DFT results

| compound | space group | case | theory | remark | result |
|---|---|---|---|---|---|
| Rb2Mg3Te4 | Pm | - | r²SCAN+rVV10 | - | heat of formation -1.16 eV/atom |
| triclinic O5 Rb3 Re1 | P-1, No. 2 | - | r²SCAN | - | shear modulus 9 GPa; Young's modulus E 25 GPa |
| trigonal Ca1 P2 S4 Y5 | P-3m1, No. 164 | - | r²SCAN | - | minimum principal-axis plasma energy ħω_p,min 2.34 eV; intermediate-to-maximum principal plasma frequency ratio 1; solar absorptivity of a planar surface 45 %; daylight transmittance at a film thickness of 10 nm 89 %; localized surface plasmon resonance quality factor −ε_1/ε_2 at 633 nm 0.03; reflectivity at 633 nm 18 % |
| orthorhombic Li1 N3 Ti2 | Immm, No. 71 | - | a learned potential, Reuss's bound at 300 K, on a structure that the potential relaxed and DFT didn't | - | Reuss-averaged bulk modulus B_R at 300 K (ML potential) 207.9 GPa |
| cubic Fe3 Na6 O16 P4 | I-43d, No. 220 | - | r²SCAN+U, with HSE06's ε∞ | - | top of the phonon spectrum at Γ with the LO–TO correction applied 1125 cm⁻¹; polar coupling factor 1/ε(∞) − 1/ε(0) 0.303 |
| rhombohedral magnesium tin nitride | R-3m, No. 166 | - | r²SCAN | - | density 6.35 g/cm3; formation energy with respect to competing phases 68 meV per atom; atomization energy per atom 4.06 eV/atom |
| orthorhombic Al1 F5 Fe1 | Cmcm, No. 63 | temperature: 300 | Boltzmann equation in r²SCAN+U | without scattering by spins | average lattice thermal conductivity at 300 K from the Boltzmann transport equation with r2SCAN+U 3.33 W/(m·K); smallest principal value of the r2SCAN+U lattice thermal conductivity tensor at 300 K 2.36 W/(m·K); κ_L,max/κ_L,min (r2SCAN+U, 300 K) 2 |
| monoclinic Ba1 O4 Ru1 | P21/c, No. 14 | - | HSE | - | calculated band gap 2.50 eV |